crystal & case & functional & remark & result \\
\hline
amorphous SiO2 with 2.1 OSiMe3/nm² and 2.1 OH/nm² & band of the O-H stretch of hydrogen-bonded OH bonded to Si (one mode per cell), in-plane cell area of 1.5 nm² & r2SCAN+rVV10 & one small patch, and a learned potential made the glass & bond length averaged over the stretching bonds 0.971 Å; k_∥ (Cartesian, interatomic, along the bond) 42.9 eV/Å²; H···O hydrogen bond distance 1.70 Å \\
otherwise H-terminated Si(001)-2×1 & band of the Ge-H stretch of GeH bonded to three Si (one mode per cell) at the reacting site after the step Cl* + H* → HCl(g) (with one atom from each of two neighbouring top atoms that aren't dimerised (SiH-Cl and GeH-H); each site atom also has an outer H), in-plane cell area of 2.4 nm² & r2SCAN+rVV10 & the product may have lower forms & bond length averaged over the stretching bonds 1.539 Å; k_∥ (Cartesian, interatomic, along the bond) 15.1 eV/Å² \\